Computed values

Formula & Case & Functional & Remark & SOC-induced change in optical effective mass (undoped host, rigid bands, same hole concentration) [%] \\
\hline
F-43m ZnSe host with sodium incorporated at 3.12% of the zinc lattice positions (6.9×10²⁰ cm⁻³) & periodic array of neutral dopants, at the undoped r2SCAN lattice & r2SCAN & the same calculation in HSE06 missed its lab check & 22 \\
F-43m AlAs host with germanium incorporated at 3.12% of the arsenic lattice positions (6.8×10²⁰ cm⁻³) & periodic array of neutral dopants, at the undoped r2SCAN lattice & r2SCAN & the same calculation in HSE06 missed its lab check & 25 \\
AlAs (F-43m) with Mg on 1.56% of the Al sites (3.4×10²⁰ cm⁻³) & periodic array of neutral dopants, at the undoped r2SCAN lattice & r2SCAN & the same calculation in HSE06 missed its lab check & 24 \\